{"compound": "amorphous Si10.9Ga10.5Sn7.6In7.3O63.7", "method": "r2SCAN with HSE06's shift", "remark": "a learned potential made the glass", "theoretical Tauc-plot optical bandgap [eV]": 3.32, "index of refraction at 633 nm": 1.829}
{"compound": "amorphous Nb8.3W6.5Te14.9O70.2", "method": "r2SCAN with HSE06's shift", "remark": "a learned potential made the glass", "theoretical Tauc-plot optical bandgap [eV]": 3.56, "index of refraction at 633 nm": 2.170}
{"compound": "amorphous Hf77La15Zr8 oxide", "method": "r2SCAN with HSE06's shift", "remark": "a learned potential made the glass", "theoretical Tauc-plot optical bandgap [eV]": 5.45, "index of refraction at 633 nm": 2.078}
{"compound": "amorphous Zr18.5Al10.9Y6.9O63.7", "method": "r2SCAN with HSE06's shift", "remark": "a learned potential made the glass", "theoretical Tauc-plot optical bandgap [eV]": 5.37, "index of refraction at 633 nm": 2.014}
{"compound": "amorphous Al–Sc–O–N (30.7 at.% Al, 10.2 at.% Sc, 54.3 at.% O and 4.7 at.% N)", "method": "r2SCAN with HSE06's shift", "remark": "a learned potential made the glass", "theoretical Tauc-plot optical bandgap [eV]": 5.37, "index of refraction at 633 nm": 1.824}
{"compound": "amorphous Bi8.1Ta6.5Nb6.2Te11.7O67.4", "method": "r2SCAN with HSE06's shift", "remark": "a learned potential made the glass", "theoretical Tauc-plot optical bandgap [eV]": 3.81, "index of refraction at 633 nm": 2.211}
{"compound": "amorphous Si–Al–Y–O–N (26.5 at.% Si, 6.8 at.% Al, 6.8 at.% Y, 32.9 at.% O and 27 at.% N)", "method": "r2SCAN with HSE06's shift", "remark": "a learned potential made the glass", "theoretical Tauc-plot optical bandgap [eV]": 4.56, "index of refraction at 633 nm": 1.865}
{"compound": "amorphous Si19.5Al8.7Zr6.6O65.2", "method": "r2SCAN with HSE06's shift", "remark": "a learned potential made the glass", "theoretical Tauc-plot optical bandgap [eV]": 5.88, "index of refraction at 633 nm": 1.653}
{"compound": "amorphous Si35Te65", "method": "r2SCAN with HSE06's shift", "remark": "a learned potential made the glass; this method failed a lab check: Tauc gap, between like materials", "theoretical Tauc-plot optical bandgap [eV]": 1.12}
{"compound": "amorphous AsSbSeS (atomic ratio As:Sb:Se:S = 33:28:23:16)", "method": "r2SCAN with HSE06's shift", "remark": "a learned potential made the glass; this method failed a lab check: Tauc gap, between like materials", "theoretical Tauc-plot optical bandgap [eV]": 1.09}
{"compound": "amorphous Si82Ca13B5 oxynitride with 56% N", "method": "r2SCAN with HSE06's shift", "remark": "a learned potential made the glass", "theoretical Tauc-plot optical bandgap [eV]": 4.74, "index of refraction at 633 nm": 1.819}
{"compound": "amorphous Ti22.6Ta9.2O68.2", "method": "r2SCAN with HSE06's shift", "remark": "a learned potential made the glass", "theoretical Tauc-plot optical bandgap [eV]": 4.15, "index of refraction at 633 nm": 2.312}